DFT results

MS2 predicts that tetragonal HfPtAu2 (P4/mmm) has an average DOS within approximately ±0.2 eV of the Fermi level of 0.958 states/eV per atom and a mean Fermi speed of 3.063 10⁵ m/s.
DFT (PBEsol) predicts that tetragonal PtV2Si2 (P4/mbm) has an average DOS within approximately ±0.2 eV of the Fermi level of 0.807 states/eV per atom, a shear modulus (VRH average) of 106.4 GPa, a modulus of elasticity (Hill average) of 272.6 GPa, a c11 of 361.6 GPa, a c12 of 173.1 GPa and a c13 of 153.8 GPa.
DFT (r2SCAN) gives orthorhombic Zr2MoN (Immm) an average DOS within approximately ±0.2 eV of the Fermi level of 0.680 states/eV per atom, a mean Fermi speed of 3.012 10⁵ m/s, an intraband plasma frequency ω_p (isotropic average) of 3.532 eV and a bulk resistivity × MFP, directional mean of 13.79 10⁻¹⁶ Ω m².
DFT-LDA predicts that monoclinic Ta2V2CN3 (Pm) has an average DOS within approximately ±0.2 eV of the Fermi level of 0.519 states/eV per atom.
LAK predicts that Ti3MoN4 (P-6m2) (on the lattice of W3MoN4) has an average DOS within approximately ±0.2 eV of the Fermi level of 0.601 states/eV per atom.
hybrid DFT (HSE06) predicts that tetragonal In2SiO (I-42d) has an average DOS within approximately ±0.2 eV of the Fermi level of 0.064 states/eV per atom, a shear modulus (VRH average) of 22.69 GPa, a modulus of elasticity (Hill average) of 61.85 GPa, a c11 of 84.49 GPa, a c12 of 70.75 GPa and a c13 of 64.52 GPa.
DFT (PBEsol) predicts that RuB (Immm) has an average DOS within approximately ±0.2 eV of the Fermi level of 0.295 states/eV per atom, a mean Fermi speed of 6.385 10⁵ m/s, an intraband plasma frequency ω_p (isotropic average) of 5.816 eV, a bulk resistivity × MFP, directional mean of 9.988 10⁻¹⁶ Ω m² and an energy difference ΔE with respect to the P-6m2 phase of 20.01 meV/atom.
vdW-DF3-opt1 predicts that cubic CuAl7 (Fm-3m) (with the lattice vectors of AgAl7) (remark: doubtful) has an average DOS within approximately ±0.2 eV of the Fermi level of 0.333 states/eV per atom.